Calculated properties

With SG4, we obtain for CCoGeSc$_{2}$ (C2/m) an electronic density of states near the Fermi level (within about 0.2 eV) of 0.581 states/eV per atom.
Calculations on the Ti-Ta-Mo compound TiTa$_{2}$Mo$_{5}$ (I4/mmm) with HSE12 yield an electronic density of states near the Fermi level (within about 0.2 eV) of 0.563 states/eV per atom.
With PET-OMat-S (machine-learned potential), we obtain for the Sr-Cd-Zn-Ga compound Sr$_{2}$Cd$_{3}$ZnGa$_{4}$ (P$\bar{4}$m2) a lowest ω$_{opt}$(Γ) (< 0 if imaginary) of 17.96 cm-1.
Calculations on copper indium gallium sulfide (Cu$_{2}$InGaS$_{4}$) (I$\bar{4}$2m) with GGA-PBEsol yield an elastic stiffness coefficient c$_{33}$ of 105.3 GPa, an elastic stiffness coefficient c$_{44}$ of 42.63 GPa, a ν (Hill average) of 0.331, a polycrystalline longitudinal sound velocity of 5.131 km s⁻¹, an aggregate shear-wave velocity V$_{S}$ of 2.578 km s⁻¹ and a Debye temperature from elastic wave velocities of 320.0 K.
Calculations on the Ta-W-Mo compound Ta$_{2}$W$_{9}$Mo (P$\bar{3}$m1) with LAK yield an electronic density of states near the Fermi level (within about 0.4 eV) of 0.350 states/eV per atom.
Calculations on barium lead telluride (BaPb$_{4}$Te$_{5}$) (Immm) with GGA-PBEsol yield an enthalpy of formation of -0.64 eV per atom.
Calculations on zinc gallium bismuth oxide (Zn$_{2}$GaBiO$_{6}$) (R3) with MACE-MPA-0 (machine-learned potential) yield a B$_{0}$ of 164 GPa.
With HSE06+D3, we obtain for C4H12F4O2Se2Sn2 (P-1) (+2.4% uniaxial strain along [100]) a maximum first-shell O–neighbour separation r$_{max}$ of 1.713 Å and an average lateral strain of -0.823 %.